Calculated properties

Task: estimate the HSE03 result for a rhenium substitutional on indium (Re_In) in InBi [P4/nmm] (25% Re-doped).
Answer: density of states within about 0.4 eV of the Fermi level 0.535 states/eV per atom

Task: estimate the vdW-DF2 result for Nb3VS6 [P6322].
Answer: density of states within about 0.4 eV of the Fermi level 0.157 states/eV per atom, spin polarisation near the Fermi level 45.97 % and largest spin moment on one atom 1.724 μB

Task: estimate the r2SCAN+D3(BJ) result for KOsOCl4 [P-1].
Answer: density of states within about 0.4 eV of the Fermi level 0.439 states/eV per atom, spin polarisation near the Fermi level -53.57 % and largest spin moment on one atom 0.665 μB

Task: estimate the HSE12 result for Nb4Mn4Ni4AlGa3 [P-43m].
Answer: density of states within about 0.4 eV of the Fermi level 0.457 states/eV per atom

Task: estimate the r2SCAN+SOC result for a neutral Si-on-Mo antisite (6-fold site) in Mo10Si5P [C2] (32-atom cell).
Answer: density of states within about 0.4 eV of the Fermi level 0.667 states/eV per atom

Q: What does MS-PBEl give for Ba15LaBi4Se8 [Pm]?
A: The density of states within about 0.4 eV of the Fermi level is 0.679 states/eV per atom.

Task: estimate the v2-sregTM result for a neutral B interstitial in Sn4As3S [Cmmm] (32-atom cell).
Answer: density of states within about 0.4 eV of the Fermi level 0.370 states/eV per atom

Task: estimate the LDA result for TiTa5C3 [R3].
Answer: density of states within about 0.4 eV of the Fermi level 0.524 states/eV per atom

Task: estimate the HISS result for a neutral Ir vacancy in Y2IrPdC [P4/mmm] (40-atom cell).
Answer: density of states within about 0.4 eV of the Fermi level 0.301 states/eV per atom

Q: What does r2SCAN+D3(BJ) give for the (100) surface of TiCu4 [Pnma] (8.9 Å film)?
A: The density of states within about 0.4 eV of the Fermi level is 0.535 states/eV per atom.

Task: estimate the SOGGA result for an iron substitutional on manganese (Fe_Mn) (site 1 of 2) in WMn2 [P63/mmc] (sublattice concentration 1/24).
Answer: density of states within about 0.4 eV of the Fermi level 1.218 states/eV per atom

Q: What does PBEsol give for a platinum substitutional on nickel (Pt_Ni) in Nb4NiInC2 [P-6m2] (sublattice concentration 1/4)?
A: The density of states within about 0.4 eV of the Fermi level is 0.494 states/eV per atom.